| compound | space group | method | result |
|---|---|---|---|
| C18H14N4OS | P21 | r2SCAN+rVV10 | avg. Bader vol. (C) 10.0 Å^3; avg. Bader vol. (H) 6.4 Å^3; avg. Bader vol. (O) 17.6 Å^3; avg. Bader vol. (N) 12.6 Å^3; avg. Bader vol. (S) 32.3 Å^3 |
| Cs2CuAmCl6 | Fm-3m | r2SCAN+rVV10 | avg. Bader vol. (Cs) 36.5 Å^3; avg. Bader vol. (Cu) 11.6 Å^3; avg. Bader vol. (Am) 19.9 Å^3; avg. Bader vol. (Cl) 29.8 Å^3 |